compound & system & theory & remark & integrated IR intensity of a single line as high as the loss peak, per cell [km/mol] \\
\hline
α-cristobalite SiO2(101) surface with 4.9 single silanol groups per nm² & loss peak (mostly the antisymmetric deformation of CH3 bonded to Si; the lower in wavenumber of 2 such) in the infrared difference spectrum (after less before, reacting groups only, field normal to the surface, 20 cm-1 line width) of the step O-SiMe3* + ZnEt2 → O-ZnEt* + SiMe3Et (earlier: SiMe3(NMe2) binds at O-H and loses NMe2 as HNMe2), in-plane cell area of 1.6 nm² & r²SCAN+rVV10 & not checked against measurements; the product may have lower forms & 1.7 \\